Crystal; Symmetry; System; Theory; Remark; Result
VPtS4; C2/m; -; r2SCAN+D3(BJ); -; average volume per atom 18.2 Å^3/atom
NiTi₂P(100) slab; P2₁/m; 9.1 Å slab; N12; -; surface energy 2.38 J/m^2
Rh₂B; -; (001) film, about 8 Å thick, with ruthenium in place of the outermost rhodium; DFT (PBEsol); -; "nearest-neighbor distance averaged over all atoms 2.059 Å; z_max − z_min of the atomic positions 6.239 Å; distance from a substituted site to the nearest host atom in the film 2.035 Å"
VNb₃Ta₄C₈; P2/m; -; DFT (r2SCAN); -; "a 6.280 Å; cell length b 3.144 Å; unit-cell edge length c 8.864 Å"
Y6Te3Se2; C2/m; S substituting for Se, 1 in 6; DFT-LDA; -; density of states N(E) averaged over approximately EF ± 0.4 eV 0.634 states/eV per atom
Sc2MnC2; C2/m; (010) surface, 9.3 Å film; DFT (r2SCAN); -; work function φ 3.80 eV
AlZnSrBa; R3m; -; MS-B86bl; -; density of states N(E) averaged over approximately EF ± 0.4 eV 0.920 states/eV per atom
FeSrBa₂O₆; I4/m; -; DFT (PBEsol); doubtful: the cell is unstable against strain in DFT; "C11 156.2 GPa; C12 107.3 GPa; C13 69.55 GPa; C33 205.0 GPa; C44 -19.54 GPa"
β-trigermanium tetranitride; P6₃/m; Se-for-Ge substitution, substituted fraction x = 1/18; DFT (PBEsol); -; energy of substitution 4.92 eV
Sn₂Ge₂BSi₇; P1; middle pair; DFT-LDA; -; calculated ε(lowest unoccupied) − ε(highest occupied) 0.000 eV
M-yttrium orthotantalate; C2/c; K-for-Y substitution, substituted fraction x = 1/8; optB88-vdW; -; "total magnetic moment per cell 2 μB; highest spin moment of any atom 0.495 μB"
Ru₂GdB₂(001) slab; Fddd; 7.3 Å slab; DFT (PBEsol); -; surface energy 2.39 J/m^2